Simulation summary

Formula	Space group	Case	Theory	Computed E_gap [eV]	experiment
monoclinic Ca2PtAu	P21/m, No. 11	(100) facet, slab thickness = 10.8 Å	DFT-HSE06	0.00	-
rhombohedral MnHfF6	R-3, No. 148	-	HISS	6.94	-
hexagonal CaHg2	P6/mmm, No. 191	-	DFT (LDA)	0.00	-
Sn2ZnO3	Pmn21	-	DD-RSH-CAM	2.27	-
Li2PtAl	F-43m	(110) surface, 12.7 Å film	HSE12s	0.00	-
hexagonal CaZnSn	P63mc, No. 186	-	DFT-PBEsol	0.00	-
tetragonal Sr6MgAg	I4/mmm, No. 139	(100) facet, slab thickness = 14.3 Å	DFT-HSE06	0.00	-
monoclinic IrSnSe4	C2/m, No. 12	-	HSE06+D3(BJ)	0.00	-
monoclinic Li2CaBr4	C2/m, No. 12	(110) facet, slab thickness = 12.1 Å	HISS	6.16	-
monoclinic MnPtSe3S	Pm, No. 6	-	rev-vdW-DF2	0.00	-
LaGa3Al4O12	Cm	-	DFT-HSE06	4.43	-
Sr2HgGe	Fm-3m	(110) surface, 5.5 Å film	HSEsol+SOC	0.20	-
cubic Sc6In2N	Fm-3m, No. 225	(111) facet, slab thickness = 10.3 Å	HISS	0.00	-
AgS2	Pa-3	(001) surface, 9.2 Å film	DFT-HSE06	0.00	-
ThCd2	P6/mmm	(10-11) surface, 10.6 Å film	mBEEF	0.00	-
Co	R-3m	-	r²SCAN+rVV10	0.00	Co (phase not stated): band gap 0 eV (a metal, no gap)